Calculated properties

At the HSE06 hybrid DFT level, BeGeAs2 (I-42d) shows a HSE06 hole complexity factor of 1.3, a minimum effective mass of holes over all directions at the HSE06 level of 0.34 m_e, a HSE06 hole effective mass along the heaviest direction of 0.37 m_e, a smallest HSE06-calculated vertical energy distance from the hole band to the next band near the VB edge of 0.03 eV, an assured HSE06 complexity factor for holes of 1.3 and an assured DOS mass md* for holes from HSE06 of 0.41 m_e. According to HSE06 hybrid DFT, orthorhombic Ag₂SnTe₂Se (#36) has a HSE06 hole complexity factor of 1.0, a minimum effective mass of holes over all directions at the HSE06 level of 0.37 m_e, a HSE06 hole effective mass along the heaviest direction of 3.76 m_e, a smallest HSE06-calculated vertical energy distance from the hole band to the next band near the VB edge of 0.10 eV, an assured HSE06 complexity factor for holes of 1.0 and an assured DOS mass md* for holes from HSE06 of 0.67 m_e. At the HSE06 hybrid DFT level, tetragonal CuCd₂GaTe₄ (#121) shows a HSE06 hole complexity factor of 0.9, a minimum effective mass of holes over all directions at the HSE06 level of 0.47 m_e, a HSE06 hole effective mass along the heaviest direction of 0.51 m_e, a smallest HSE06-calculated vertical energy distance from the hole band to the next band near the VB edge of 0.06 eV, an assured HSE06 complexity factor for holes of 0.9 and an assured DOS mass md* for holes from HSE06 of 0.44 m_e. According to HSE06 hybrid DFT, BiCuOSe (P4/nmm) has a HSE06 hole complexity factor of 6.2, a minimum effective mass of holes over all directions at the HSE06 level of 0.63 m_e, a HSE06 hole effective mass along the heaviest direction of 1.40 m_e, a smallest HSE06-calculated vertical energy distance from the hole band to the next band near the VB edge of 0.20 eV, an assured HSE06 complexity factor for holes of 1.3 and an assured DOS mass md* for holes from HSE06 of 0.95 m_e. At the HSE06 hybrid DFT level, monoclinic Cu₂MgSiSe₂S₂ (#5) shows a HSE06 hole complexity factor of 1.1, a minimum effective mass of holes over all directions at the HSE06 level of 1.02 m_e, a HSE06 hole effective mass along the heaviest direction of 1.17 m_e, a smallest HSE06-calculated vertical energy distance from the hole band to the next band near the VB edge of 0.04 eV, an assured HSE06 complexity factor for holes of 1.1 and an assured DOS mass md* for holes from HSE06 of 1.15 m_e. At the HSE06 hybrid DFT level, chalcopyrite ZnSiAs2 (I-42d) shows a HSE06 hole complexity factor of 0.9, a minimum effective mass of holes over all directions at the HSE06 level of 0.29 m_e, a HSE06 hole effective mass along the heaviest direction of 0.43 m_e, a smallest HSE06-calculated vertical energy distance from the hole band to the next band near the VB edge of 0.05 eV, an assured HSE06 complexity factor for holes of 0.9 and an assured DOS mass md* for holes from HSE06 of 0.34 m_e. According to HSE06 hybrid DFT, Cu2InBS4 (I-4) has a HSE06 hole complexity factor of 6.3, a minimum effective mass of holes over all directions at the HSE06 level of 1.19 m_e, a HSE06 hole effective mass along the heaviest direction of 1.29 m_e, a smallest HSE06-calculated vertical energy distance from the hole band to the next band near the VB edge of 0.00 eV, an assured HSE06 complexity factor for holes of 2.6 and an assured DOS mass md* for holes from HSE06 of 2.40 m_e. At the HSE06 hybrid DFT level, tetragonal Zn₅In₂Te₈ (#119) shows a HSE06 hole complexity factor of 1.0, a minimum effective mass of holes over all directions at the HSE06 level of 0.48 m_e, a HSE06 hole effective mass along the heaviest direction of 0.62 m_e, a smallest HSE06-calculated vertical energy distance from the hole band to the next band near the VB edge of 0.02 eV, an assured HSE06 complexity factor for holes of 1.0 and an assured DOS mass md* for holes from HSE06 of 0.56 m_e. According to HSE06 hybrid DFT, chalcopyrite CdSiAs₂ has a HSE06 hole complexity factor of 1.0, a minimum effective mass of holes over all directions at the HSE06 level of 0.18 m_e, a HSE06 hole effective mass along the heaviest direction of 0.44 m_e, a smallest HSE06-calculated vertical energy distance from the hole band to the next band near the VB edge of 0.19 eV, an assured HSE06 complexity factor for holes of 1.0 and an assured DOS mass md* for holes from HSE06 of 0.30 m_e. At the HSE06 hybrid DFT level, Zn8Te7Se (F-43m) shows a HSE06 hole complexity factor of 2.0, a minimum effective mass of holes over all directions at the HSE06 level of 0.47 m_e, a HSE06 hole effective mass along the heaviest direction of 0.47 m_e, a smallest HSE06-calculated vertical energy distance from the hole band to the next band near the VB edge of 0.00 eV, an assured HSE06 complexity factor for holes of 2.0 and an assured DOS mass md* for holes from HSE06 of 0.74 m_e. According to HSE06 hybrid DFT, triclinic AgCu₃Al₄Te₈ (#1) has a HSE06 hole complexity factor of 1.0, a minimum effective mass of holes over all directions at the HSE06 level of 0.45 m_e, a HSE06 hole effective mass along the heaviest direction of 0.57 m_e, a smallest HSE06-calculated vertical energy distance from the hole band to the next band near the VB edge of 0.05 eV, an assured HSE06 complexity factor for holes of 1.0 and an assured DOS mass md* for holes from HSE06 of 0.51 m_e. According to HSE06 hybrid DFT, tetragonal ZnAl₂GeN₄ (#121) has a HSE06 hole complexity factor of 4.5, a minimum effective mass of holes over all directions at the HSE06 level of 1.03 m_e, a HSE06 hole effective mass along the heaviest direction of 1.45 m_e, a smallest HSE06-calculated vertical energy distance from the hole band to the next band near the VB edge of 0.00 eV, an assured HSE06 complexity factor for holes of 3.8 and an assured DOS mass md* for holes from HSE06 of 2.67 m_e. At the HSE06 hybrid DFT level, Ba2SnTe5 (Pnma) shows a HSE06 hole complexity factor of 3.1, a minimum effective mass of holes over all directions at the HSE06 level of 0.36 m_e, a smallest HSE06-calculated vertical energy distance from the hole band to the next band near the VB edge of 0.00 eV, an assured HSE06 complexity factor for holes of 3.1 and an assured DOS mass md* for holes from HSE06 of 1.17 m_e.